With HSE06+D3(BJ)//r2SCAN+rVV10, we obtain for Al_4 on Si(111):CH3, one CH3 per outermost Si atom (most stable configuration found, no reaction with the surface) (remark: the same calculation in r2SCAN+rVV10 missed its lab check) an energy released per atom when isolated adatoms aggregate into the cluster (positive if exothermic) of 1.31 eV, an E_bind per atom, free-atom reference (positive = stable) of 1.66 eV and a binding energy relative to separate adsorbed clusters of 2 and 2 atoms (positive if bound) of 2.26 eV.
With r2SCAN + transition-state theory with r2SCAN vibrations, we obtain for AlCu3 (#59) (off-stoichiometric with 0.2 at% extra Al, axes chosen so that a < b) (remark: this method missed its lab check on diffusion in compounds; leaves out a mechanism that could be faster; a lower path may exist) a diffusion activation energy Q of Al along [100] for net transport, not tracer diffusion, at 300 °C of 1.78 eV, a lg D of Al parallel to a at 100 °C, mass-transport diffusivity rather than tracer diffusivity, D in cm² s⁻¹ of -28.2, a lg D of Al parallel to a at 300 °C, mass-transport diffusivity rather than tracer diffusivity, D in cm² s⁻¹ of -19.9, a lg D of Al parallel to a at 400 °C, mass-transport diffusivity rather than tracer diffusivity, D in cm² s⁻¹ of -17.6, an Arrhenius prefactor of the a-axis net-transport (non-tracer) diffusivity of Al of 5e-05 cm²/s and an a-axis diffusion activation volume of Al for net transport, not tracer diffusion of 0.82 atomic volumes.
Calculations on an In atom (bonded to 5 O; 3.98 Å from the defect) at an O vacancy (charge +2; the missing O was bonded to 2 In and 2 Zn; nearest metals Zn at 2.5 Å, Zn at 2.5 Å, In at 2.5 Å, In at 3.0 Å and Zn at 3.1 Å) in amorphous In-Ga-Zn-O (In:Ga:Zn = 2:1:3) with r²SCAN (remark: such values missed their lab check, which had only other elements; a learned potential made the glass) yield a C_Q(¹¹⁵In) of 259 MHz and an EFG asymmetry parameter η of 0.47.
Calculations on an extra Ru atom in amorphous Ga2O3 (charge +4, mean over cells' lowest sites) with r²SCAN (remark: this method missed its lab check; a learned potential made the glass) yield a d_min(Ru–X), X = any neighbouring atom of 1.88 Å.
With r²SCAN, we obtain for an O atom (bonded to 1 In and 3 Zn; 3.20 Å from the defect) at an O vacancy holding two H (charge +2; as one H on metal and a hydroxyl; the missing O was bonded to 2 In and 1 Ga; nearest metals Ga at 1.7 Å, In at 2.1 Å, Zn at 3.2 Å, In at 3.3 Å and Zn at 3.4 Å) in amorphous In-Ga-Zn-O (In:Ga:Zn = 5:1:6) (remark: such values missed their lab check; a learned potential made the glass) a ¹⁷O C_Q of 3.52 MHz and an EFG asymmetry parameter η of 0.67.
Calculations on a surface W atom (bonded to 10 W, and to Cl of the adsorbate; level with the adsorbate-free surface's top heavy atom; one of 7 alike) beside reacted SiCl4 (split into ClSi (on W) and 3 × Cl (on W)) on pristine W(110) (at a coverage of 0.88/nm²) with r2SCAN ΔSCF on r2SCAN+rVV10 geometries (remark: its lab check passed, but had no case like this; other products may be lower) yield a BE(W 4f7/2) relative to the Fermi edge with single-line experimental calibration of 31.26 eV, a ΔBE(W 4f7/2) vs. the substrate peak of -0.14 eV, an initial-state contribution to the substrate-referenced tungsten 4f7/2 binding-energy shift of 0.04 eV and a screening component of the substrate-referenced tungsten 4f7/2 binding-energy shift of -0.18 eV.
With rev-vdW-DF2//r2SCAN+rVV10, we obtain for the reaction HfCl4 → HfCl3* + Cl* on bare WC(0001), ending in W (slab cell with a surface area of 0.88 nm²) (remark: not checked against measurements) a ΔE_rxn (separated reactants → adsorbed products) of -2.54 eV.
Calculations on aqueous [In(C3H7NO2)(OH)(H2O)4]²⁺ (octahedral, singlet, ligand bound by 1 carboxyl O, protonated at amine N; ligand, in any protonation state: β-alaninate) with B3LYP-D4/C-PCM with no outer waters yield a bond length r(O-H) at the H bearing the most positive charge of 0.973 Å, a zero-point energy of 587.0 kJ mol⁻¹ and an indium coordination number (CN) of 6.
With ωB97M-V//ωB97X-D3(BJ), we obtain for the gas-phase reaction HF + SiH(NH2)3 → H2 + SiF(NH2)3 (second reactant: a molecular model of a hydride on nitride; surface modeled: silicon nitride) (remark: not checked against measurements) a H(products) − H(reactants) at 298 K of -157.3 kJ mol⁻¹, a molar Gibbs energy change on reaction at 100 °C and a pressure of 1 bar of -148.6 kJ mol⁻¹, a molar Gibbs energy change on reaction at 200 °C and a pressure of 1 bar of -146.5 kJ mol⁻¹, a molar Gibbs energy change on reaction at 300 °C and a pressure of 1 bar of -144.7 kJ mol⁻¹ and a molar Gibbs energy change on reaction at 400 °C and a pressure of 1 bar of -143.0 kJ mol⁻¹.
Calculations on the reaction ScI2* + H* → ScI* + HI* on Al/Sc-terminated Al3Sc(111) with harmonic transition-state theory on optB88-vdW//rev-vdW-DF2 (remark: the same calculation in rev-vdW-DF2 missed its lab check on barriers; no saddle, and the path may rise further) yield a log10(k_f/s⁻¹) at 200 °C, per site at unit coverages of -14.5, a log10(k_f/s⁻¹) at 300 °C, per site at unit coverages of -9.4 and a log10(k_f/s⁻¹) at 400 °C, per site at unit coverages of -5.8.
With HSE06, we obtain for an iridium substitutional (Ir_{C}) in cubic diamond (C) (each chemical potential set to the energy per atom of the pure element) (remark: a hybrid suits this metal reservoir poorly; not checked against measurements) a formation energy ΔE_f with the Fermi level at the center of the bandgap of 10.85 eV, a most stable charge state with the Fermi level at midgap of 1 e, a formation energy at the VBM for charge state +1 of 8.20 eV, a formation energy at the VBM for charge state 0 of 11.39 eV and a formation energy at the VBM for charge state -1 of 15.66 eV.
With optB88-vdW//rev-vdW-DF2, we obtain for SiFCH3* → SiCH3* + F* on the Si-terminated (10-11) surface of hexagonal MoSi2 (remark: the same calculation in rev-vdW-DF2 missed its lab check) an E_TS − E_IS, with the adsorbed reactant as initial state of 0.46 eV.
Calculations on MgO (#225) (tensile loading in the [110] direction, uniaxial stress state) with RPBE (remark: past the first instability in r2SCAN) yield a true stress in tension at 32.5% strain of 26.0 GPa.
Calculations on the second intermediate in the aqueous cleavage of the Si-O bond of SiF3-OSi(NH2)3 (a cluster model of silicon oxynitride) by water (helped by H3PO4) (3 further explicit waters, etchant at 1 mol/L, associative path; at this point: adduct) with ωB97M-V/SMD//B3LYP-D4 yield a WBI(Si–O_leaving) of 0.53, an IAO charge on the central Si atom of 1.96 e and a leaving O atom charge (IAO) of -1.00 e.
With HSE06, we obtain for V_O close to the interface in SiO2/Si(001) model 2 (a-SiO2 side, 5.2 Å from interface 1, site with 2 Si nearest neighbors) (remark: one site in one model) a net spin magnetic moment in charge state +1 of 1 Bohr magnetons, a shortest distance between Si atoms on opposite sides of the vacancy, charge state +1 of 4.51 Å and a largest atomic Hirshfeld spin population, on Si, charge state +1 of 0.65 Bohr magnetons.
With ωB97M-V/SMD//B3LYP-D4, we obtain for the fourth transition state in the aqueous cleavage of the Hf-N bond of Hf(NH2)3-NHHf(NH2)3 (a cluster model of a nitrogen-rich nitride of Hf) by H3PO4 (3 further explicit waters, etchant at 1 mol/L, a path on which the metal first binds the new group; at this point: H transfer) a WBI(Hf–N_leaving) of 0.42, an IAO charge on the central Hf atom of 1.64 e and a leaving N atom charge (IAO) of -0.94 e.
Calculations on the reaction O-H* + Hf(NEtMe)4 → O-Hf(NEtMe)3* + HNEtMe (Hf(NEtMe)4 = tetrakis(ethylmethylamido)hafnium) at a full inhibitor layer of bis(dimethylamino)dimethylsilane (bound by SiMe2(NMe2)2 + H* → SiC4H12N* + C2H7N; 2.1 per nm²), less one molecule per cell, on a-SiO2 (4.1 OH/nm²) (at a gas pressure of 10 Pa, in a 1.45 nm² simulation cell) with transition-state theory on rev-vdW-DF2//r2SCAN+rVV10 (remark: not checked against measurements; one patch of a glass that a learned potential made; the reference layer relaxed to a lower form; the slab has a lower form; with estimated vibrations) yield a log₁₀ of the net reaction rate per surface site (s⁻¹) at 150 °C, side reactions ignored of 1.7, a log₁₀ of the net reaction rate per surface site (s⁻¹) at 250 °C, side reactions ignored of 0.7 and a log₁₀ of the net reaction rate per surface site (s⁻¹) at 350 °C, side reactions ignored of 0.1.
Calculations on CdSrGe (#62) (r²SCAN meta-GGA geometry, axes labelled c, a, b from longest to shortest) with r2SCAN + Boltzmann transport with a constant mean free path (remark: this method missed its lab check; its Fermi surface is small, so slight doping could change this greatly; the mean Hall coefficient's sign depends on the scattering that is assumed; the bands' parts of the mean Hall coefficient nearly cancel, so unequal scattering could change even its sign) yield an ordinary R_H (B ∥ a, B → 0, 295 K) of -21.7 ×10⁻¹⁰ m³/C, a normal Hall coefficient at 295 K (low field along b, negative for n-type conduction) of -37.6 ×10⁻¹⁰ m³/C, an ordinary Hall coefficient R_0 in the low-field limit (T = 295 K, H ∥ c, negative for electrons) of -28.7 ×10⁻¹⁰ m³/C and a directionally averaged low-field Hall coefficient R_0 at T = 295 K of -29.3 ×10⁻¹⁰ m³/C.
With harmonic transition-state theory on rev-vdW-DF2, we obtain for the reaction (EtCp)* → cyclo[C(CHCH3)CHCHCHCH]* + H* on Ru/Si-terminated CsCl-type RuSi(110) (remark: this method missed its lab check on barriers) a log10(k_1/s⁻¹), forward step, T = 200 °C of 8.9, a log10(k_1/s⁻¹), forward step, T = 300 °C of 9.7, a log10(k_1/s⁻¹), forward step, T = 400 °C of 10.3 and a log10 k_b (s⁻¹ per site, unit coverages) at 300 °C of 10.2.
With RPBE on r2SCAN+rVV10 geometries, we obtain for a wurtzite-phase Al0.67Sc0.33N (0001) layer between two grounded Hf-terminated HfN (111) contacts (ferroelectric: 8 cation layers, single domain, ordering: zigzag minority-cation chains, electrodes: rock-salt HfN strained to the ferroelectric, interfaces: abrupt) (remark: not checked against measurements; a band edge is near the Fermi level in r2SCAN+rVV10, so carriers may spill into the film) an internal electric field along the film normal (positive along the polarization) of -2.4 MV/cm.
With LAK on r2SCAN geometries, we obtain for an In atom (with a share of the trapped electrons; neighbours O at 2.08, 2.09, 2.16 and 2.20 Å; nearest metal In at 2.93 Å; 2.3 Å from the defect) at an O vacancy (charge 0; the missing O was bonded to 2 In and 1 Ga; nearest metals In at 1.8 Å, In at 2.3 Å, Ga at 3.0 Å, Ga at 3.1 Å and Ga at 3.3 Å) in amorphous In-Ga oxide (In:Ga = 1:1) (remark: such values missed their lab check, which had only other elements; a learned potential made the glass) a C_Q(¹¹⁵In) of -270 MHz and an EFG asymmetry parameter η of 0.45.
With LAK on r2SCAN geometries, we obtain for a Ga atom (bonded to 4 O at 1.81 to 1.99 Å) in amorphous In-Ga-Zn-O (In:Ga:Zn = 3:2:1) (defect-free, melt-quenched sample 2) (remark: such values missed their lab check; a learned potential made the glass) a NQCC C_Q for Ga-71 of 28.4 MHz.
Calculations on the second transition state in the aqueous cleavage of the Si-H bond of SiH(SiH3)2-H (a cluster model of silicon) by HF (3 further explicit waters, etchant at 1 mol/L, associative path; at this point: Si-H breaks and H transfer) with B3LYP-D4/C-PCM yield a Si-H bond distance (bond to the leaving group) of 1.824 Å and a magnitude of the imaginary frequency ν‡ of 606 cm^-1.
With RPBE//rev-vdW-DF2, we obtain for the reaction CHNH2* → CNH2* + H* on Ru(10-11) (remark: not checked against measurements) a ΔE_r (each adsorbed species calculated separately) of -0.56 eV.
With transition-state theory with Eckart tunneling on ωB97M-V//ωB97X-D3(BJ), we obtain for the Ni(tmeda)Cl2 + Si2H6 → NiH(tmeda)Cl + SiH3SiH2Cl ligand-transfer reaction in the gas phase (tmeda: tetramethylethylenediamine) (remark: not checked against measurements) a base-10 logarithm of the limiting high-pressure rate constant k_∞ in cm³ molecule⁻¹ s⁻¹ at 100 °C of -26.7, a base-10 logarithm of the limiting high-pressure rate constant k_∞ in cm³ molecule⁻¹ s⁻¹ at 200 °C of -24.3, a base-10 logarithm of the limiting high-pressure rate constant k_∞ in cm³ molecule⁻¹ s⁻¹ at 300 °C of -22.8 and a base-10 logarithm of the limiting high-pressure rate constant k_∞ in cm³ molecule⁻¹ s⁻¹ at 400 °C of -21.6.
Calculations on the reaction Si-O + NH3 → Si-NH2 + H-O of one molecule with one Si-O bond in amorphous SiO_x network with stoichiometry x = 1.75 (represented by Si40O70) (averaged over 3 representative bonds) with rev-vdW-DF2 on r2SCAN+rVV10 geometries (remark: the same calculation in r2SCAN+rVV10 missed its lab check on reaction energies; the glass is a bond-switching model; at some sites the attacked bond doesn't fully break) yield an energy change on reaction, starting from the free gas and the gas-free glass (negative when favoured) of 1.15 eV.
With optB88-vdW on rev-vdW-DF2 geometries, we obtain for an ordered monolayer of the carboxylic acid C3H6O2 (R-COOH → RCOO* + H*, R = ethyl, H* on a surface anion) on clean monoclinic WO3(001) (Γ = 1.84 molecules nm⁻², 1/cell) (remark: this kind of calculation missed its lab check; such changes were mostly too negative; protons moved, so the layer isn't quite the equation's product) a ΔΦ (vacuum level shift, no band bending) of -1.43 eV.
Calculations on gaseous S(OMe)2 (name: dimethoxosulfur) with binary-encounter-Bethe (BEB) theory on Hartree-Fock orbitals with an ωB97M-V threshold (remark: not checked against measurements) yield an electron-impact total ionization cross section (TICS) at 10 eV of 0.235 Å², an electron-impact total ionization cross section (TICS) at 12 eV of 0.609 Å², an electron-impact total ionization cross section (TICS) at 15 eV of 1.44 Å², an electron-impact total ionization cross section (TICS) at 20 eV of 3.52 Å², an electron-impact total ionization cross section (TICS) at 30 eV of 7.17 Å² and an electron-impact total ionization cross section (TICS) at 50 eV of 10.5 Å².
With optB88-vdW//rev-vdW-DF2, we obtain for Si-terminated NiSi2(111) with an adlayer of SiH (lateral cell area: 1.15 nm²) (remark: not checked against measurements; at best metastable in rev-vdW-DF2) a mean reaction energy per adsorbate for forming the adlayer from SiH4(g) and H2(g), at 11.3 nm⁻² of -0.09 eV.
Calculations on 3C-SiC (F-43m) at a substitutional N doping level of 4.5×10²⁰/cm³ (0.926% of Si sites) (periodic impurity array (q = 0), undoped r2SCAN latt. params., site sym. 3m, w/o SOC) with LAK on r2SCAN geometries (remark: not checked against measurements) yield a VBM shift upon doping, with host-core alignment of 0.004 eV, a spectral weight retained by the valence band edge of 87 %, a N contribution to the valence band maximum of 1.0 %, a valence-band-edge spin splitting ΔE_v (minority − majority) of -0.071 eV, a CBM shift upon doping, with host-core alignment of 0.031 eV and a remaining spectral weight at the bottom of the conduction band of 95 %.
Calculations on hydrogen interstitial close to the amorphous HfO2/amorphous InGa3Zn2O8 interface (site in a-InGa3Zn2O8 at 4.9 Å from interface no. 1, bound to 1 O in the +1 state and to 1 Ga plus 1 Zn in the -1 state) with r²SCAN (remark: one site in one model; a metastable level in HSE06; the glass itself may hold the carrier; a charge may be bound only by the small cell; the same calculation in HSE06 missed its lab check) yield a (0/-1) charge transition level above the a-InGa3Zn2O8 VBM of 0.80 eV.
With transition-state theory on HSE06//r2SCAN+rVV10 with r2SCAN+rVV10's prefactor, we obtain for a single Cu adatom on 1L-WSe2 (remark: the same calculation in r2SCAN+rVV10 missed its lab check on barriers) a hopping rate per path in the easiest direction at 25 °C of 1.7e+11 s⁻¹.